## mercury zinc telluride (HgZnTe$_2$) [#122]
PET-MAD-S 1.6+D3(BJ) (machine-learned potential) results
mean lattice thermal conductivity at 300 K: 1.920 W/(m K)
lattice thermal conductivity across the c axis at 300 K: 1.910 W/(m K)
lattice thermal conductivity along the c axis at 300 K: 1.941 W/(m K)
mean lattice thermal conductivity at 300 K with a single isotope of each element: 1.934 W/(m K)